Simulation summary

O dangling bond (backed by one Ge) with added H near the interface of GeO2 on Ge(111), 5.3 Å deep in a-GeO2, measured from interface 2 | HISS (remark: one site in one model; shallow levels aren't counted; a lower structure may be missing) | stable charge across the gap of Ge 0.00 e
amorphous In-Ga-Zn oxide (In:Ga:Zn = 1:2:1), Ga atom (bonded to 4 O; 2.53 Å from the defect) at interstitial H (charge -1; as H on metal; nearest metals In at 1.7 Å, Ga at 2.5 Å, Ga at 3.1 Å, Ga at 3.1 Å and In at 3.2 Å) | LAK on r2SCAN geometries (remark: such values missed their lab check; a learned potential made the glass; usually not the lowest form at this charge) | quadrupole coupling C_Q of ⁷¹Ga -18.8 MHz
the reaction CH2CCH* → CHCCH* + H* on Mo/Si-terminated tetragonal MoSi2(110) | harmonic transition-state theory on rev-vdW-DF2 (remark: this method missed its lab check on barriers) | log10 of the forward rate constant in s⁻¹ (200 °C) 5.5 | log10 of the forward rate constant in s⁻¹ (300 °C) 6.8 | log10 of the forward rate constant in s⁻¹ (400 °C) 7.7 | log10 of the backward rate constant in s⁻¹ (300 °C, per site at unit coverages) 7.7
N vacancy close to the GaN(1-100)/SiO2 interface, distance from interface 1 into GaN = 1.7 Å, 4 bonds to Ga | HSE06 (remark: one site in one model; the defect moves or rebonds away from this site; includes a wider rearrangement of the stack; its rebonding leaves an atom further out short of a bond; this method missed its lab check) | effective correlation energy U (charge +2) 0.17 eV
CdTe (F-43m) at a substitutional P doping level of 9.0×10²⁰ cm⁻³ (Te-site dopant fraction x = 6.25%), ordered neutral dopants, r2SCAN+rVV10 lattice parameters of the pristine host, spin-orbit coupling neglected | LAK on r2SCAN geometries (remark: the same calculation in HSE06 missed its lab check) | calculated change in the band gap on doping (between the host-like band edges) -0.048 eV
Si-N hydrolysis in Si(OSiH3)(NH2)2-NHSiH3 (SiON cluster model, aqueous, H3PO4-assisted), 3 additional explicit H₂O, etchant at 1 mol L⁻¹, associative reaction path | LC-ωPBE-D3(BJ)/SMD//B3LYP-D4 (remark: this method missed its lab check; no saddle was found, so a constrained structure stands in for it) | Gibbs energy of the first transition state relative to the separated reactants (Si-O forms, 25 °C) 10.3 kJ/mol
zircon-type ZrSiO4, F-La pair (F_O–La_Zr), charge +1, spin 1/2, about C1 symmetry, nucleus: Si with 4 O at 1.60 to 1.65 Å, 1.65 Å from the atom with the most spin | PBEsol on HSE06 geometries (remark: the defect's images may have set the spin's place) | net spin on the atom (in its Voronoi cell) -0.005 electrons
intermetallic ScAl [Pm-3m, cubic], Au diffusion via vacancies, Al-substitutional, in a pair with V_Al, rich limits at Δμ_i = 0 or zero vacancy formation energy, whichever is reached first, without other compounds | PBEsol on r2SCAN geometries (remark: the same calculation in r2SCAN missed its lab check; the whole cell distorts, so it may depend on the cell's size; an upper bound; diffusion in real samples may be far faster) | activation energy of diffusion with equilibrium vacancies (Sc-rich) 3.00 eV | activation energy of diffusion with equilibrium vacancies (Al-rich) 3.93 eV
a free-standing (011) film of 8 cation layers cut from monoclinic (P21/c) Hf0.5Zr0.5O2, Hf and Zr in alternate planes, with 3 NH3 taken up on each face per 38 Å² cell | r2SCAN+rVV10 (remark: not checked against measurements; sensitive to the arrangement of H) | mean cation Bader charge in cation layer 7 (counted from the face with the higher vacuum level) 2.66 e | mean cation Bader charge in cation layer 8 (counted from the face with the higher vacuum level) 2.64 e
reaction SiCH3* + H* → CH4* + Si* on Sc/Si-terminated ScSi(010) (axes c < a < b) | rev-vdW-DF2 (remark: not checked against measurements) | reaction energy (each species adsorbed separately) -0.34 eV
Si3Ge (P-4m2) with a substitutional Ga concentration of 2.5×10²⁰/cm³ (0.694% of Si lattice sites), ordered alloy, periodic neutral dopants, site beside 2 Si and 2 Ge, undoped r2SCAN lattice, site symmetry mm2, no SOC | r²SCAN (remark: the same calculation in HSE06 missed its lab check; another form is close in energy, and other methods may prefer it) | calculated change in the band gap on doping (between the host-like band edges) -0.041 eV
O vacancy with Mg in place of Hf beside it near the interface of amorphous HfO2 on amorphous SiO2, 0.3 Å deep in a-HfO2, measured from interface 1 | HSE06 (remark: one site in one model; a metastable level; this method missed its lab check) | transition level above valence band of amorphous HfO2 (-1/-2) 3.60 eV
vanadium silicide VSi2 [P6_222, hexagonal], unsupported (0001) film with a thickness of 2.32 nm, made, number of atomic layers N = 11 | RPBE on rescaled r2SCAN geometries (remark: this method missed its lab check on elements' work functions) | work function 3.97 eV
bare Ta(110), ordered monolayer of the carboxylic acid C13H10O2 (R-COOH → RCOO* + ½ H2, R = biphenyl-4-yl), 3.72 molecules per nm², 2 per cell | BEEF-vdW on rev-vdW-DF2 geometries (remark: not checked against measurements; a carboxylate has bent over, and binds through its carbon too) | reaction energy per molecule (from the uncoated surface and the gas, negative if favourable) -3.39 eV
hydroxylated rutile SnO2(110) with 4.7 on-top OH and 4.7 bridging OH per square nanometre, reaction O-H* + Sn(OMe)4 → O-Sn(OMe)3* + MeOH (first ligand exchange), 1.29 nm² surface cell | r2SCAN+rVV10 (remark: other bonds change too; sensitive to the slab's thickness) | zero-point correction to the activation barrier (from the adsorbed state) 0.02 eV | zero-point correction to the transition-state energy (relative to the separated reactants) 0.05 eV | zero-point correction to the adsorption energy before reaction 0.03 eV | zero-point correction to the reaction energy (from the separated reactants to the separated products) -0.01 eV
zinc-blende ZnSe [F-43m], C on Se's site, charge -2, no free-carrier scattering, 1e20 defects/cm³ | PBEsol (partly with r2SCAN force constants) + T-matrix and Boltzmann transport (remark: the same calculation in r2SCAN missed its lab check on dopants that give free carriers) | mean phonon-defect scattering rate from the mass change alone (0.5 THz) 0.020 ns⁻¹ | mean phonon-defect scattering rate from the mass change alone (1 THz) 0.35 ns⁻¹ | mean phonon-defect scattering rate from the mass change alone (1.5 THz) 2.2 ns⁻¹ | mean phonon-defect scattering rate from the mass change alone (2 THz) 11 ns⁻¹ | mean phonon-defect scattering rate from the mass change alone (3 THz) 27 ns⁻¹